First-principles data

Task: estimate the HSE06+BSE result for YBiC3N6 [Cm, #8].
Answer: median photon energy of the optical transitions 5.286 eV

Task: estimate the MS1 result for BaPb2O3 [C2/c, #15] (at 2 GPa).
Answer: median photon energy of the optical transitions 5.179 eV

Task: estimate the mBEEF result for Ag2HgGeSe4 [Pmn2_1, #31] (remark: doubtful: so small a gap may close between the k-points).
Answer: median photon energy of the optical transitions 3.717 eV

Task: estimate the r²SCAN+rVV10 result for BNH5Cl [Cmc2_1, #36].
Answer: median photon energy of the optical transitions 11.18 eV

Q: What does r2SCAN give for calcium orthostannate [Fddd, #70]?
A: The median photon energy of the optical transitions is 8.843 eV.

Task: estimate the PBEsol result for calcium bismuth tantalate [I4/mmm, #139].
Answer: median photon energy of the optical transitions 6.139 eV

Task: estimate the PBEsol result for Sr2Ca2AsBiO [I4mm, #107] (+1.5% biaxial strain in the (110) plane).
Answer: median photon energy of the optical transitions 3.369 eV, strain energy 3.750 meV/atom and avg. in-plane stress (+ = tension) 1.573 GPa

Task: estimate the TASK result for In2Al6Sb5As3 [P3m1, #156] (-1.5% biaxial strain in the (0001) plane, other dimensions held).
Answer: median photon energy of the optical transitions 4.980 eV

Task: estimate the AM05 result for Ni2In-type SrF2 [P63/mmc] (at 12 GPa).
Answer: median photon energy of the optical transitions 13.89 eV

Q: What does rev-vdW-DF2 give for Pb2HgO2Cl2 [C2/m, #12]?
A: The median photon energy of the optical transitions is 5.876 eV.

Task: estimate the LDA result for cubic germanium monotelluride.
Answer: median photon energy of the optical transitions 1.126 eV

Task: estimate the r2SCAN result for Cu2GeSSe2 [Cmc2_1, #36].
Answer: median photon energy of the optical transitions 2.831 eV

Task: estimate the PBEsol result for scheelite-type SrZnF4 (+0.5% biaxial strain in the (100) plane).
Answer: median photon energy of the optical transitions 12.89 eV, strain energy -0.022 meV/atom and avg. in-plane stress (+ = tension) 0.352 GPa

Task: estimate the HSE06+BSE result for MoSe2 [P-6m2] (at 1 GPa).
Answer: median photon energy of the optical transitions 3.716 eV

Task: estimate the rMGGAC result for Cs2AlGaC4O12 [P-1, #2].
Answer: median photon energy of the optical transitions 14.03 eV

Task: estimate the PBEsol result for Cs2TlPO4 [Imm2].
Answer: median photon energy of the optical transitions 9.184 eV

Q: What does PBEsol give for InBiSi2O7 [C2, #5]?
A: The median photon energy of the optical transitions is 8.289 eV.

Task: estimate the HSE06+D3 result for sodium hydrogen selenide [P4/nmm, #129] (on the lattice of NaHS).
Answer: median photon energy of the optical transitions 7.856 eV

Task: estimate the BEEF-vdW result for PbGe3Te4 [R3m, #160] (at 3 GPa).
Answer: median photon energy of the optical transitions 1.954 eV

Task: estimate the PBEsol result for ordered Mg0.8Zn0.2Se [R-3m, #166].
Answer: median photon energy of the optical transitions 5.113 eV

Q: What does SCAN give for Mg2Ga2O5 [P6_3/mmc, #194] (on the lattice of Mg2In2O5)?
A: The median photon energy of the optical transitions is 7.479 eV.

Q: What does r2SCAN give for Pb3CdSe4 [Amm2, #38]?
A: The median photon energy of the optical transitions is 3.121 eV.

Q: What does r2SCAN give for K2Li4SbAs [Pmm2, #25] (+2.25% biaxial strain in the (001) plane)?
A: The median photon energy of the optical transitions is 3.912 eV, the strain energy is 3.125 meV/atom and the avg. in-plane stress (+ = tension) is 1.075 GPa.

Q: What does r2SCAN give for beta-magnesium orthosilicate (at 5 GPa)?
A: The median photon energy of the optical transitions is 13.78 eV.

Task: estimate the HLE16 result for CsSrBi [P4/nmm, #129] (at 2 GPa).
Answer: median photon energy of the optical transitions 3.880 eV

Task: estimate the r2SCAN result for K6OSe2 [P-3m1] (+3% shear strain between [1-100] and [0001]).
Answer: median photon energy of the optical transitions 6.095 eV, strain energy 1.088 meV/atom and τ_shear 0.398 GPa

Task: estimate the r2SCAN result for MgCd3SeTe3 [P3m1, #156] (-1.2% biaxial strain in the (0001) plane).
Answer: median photon energy of the optical transitions 4.994 eV, strain energy 2.415 meV/atom and avg. in-plane stress (+ = tension) -0.887 GPa

Task: estimate the r2SCAN result for Al2B6N5P3 [P3m1] (-1% uniaxial strain along [1-100]).
Answer: median photon energy of the optical transitions 7.732 eV, strain energy 1.165 meV/atom and stress along the uniaxial loading direction (positive for tension) -3.839 GPa

Q: What does r2SCAN give for Sr2HfPtO6 [Fm-3m, #225] (at 2.5 GPa)?
A: The median photon energy of the optical transitions is 7.606 eV.

Q: What does PBEsol give for Sc2InGa2N5 [I4mm, #107]?
A: The median photon energy of the optical transitions is 5.178 eV.

Q: What does TPSS give for CsKCa2Sb2 [P4mm, #99] (on the lattice of CsKCa2Bi2)?
A: The median photon energy of the optical transitions is 3.369 eV.

Q: What does TASK give for zincblende magnesium telluride?
A: The median photon energy of the optical transitions is 7.170 eV.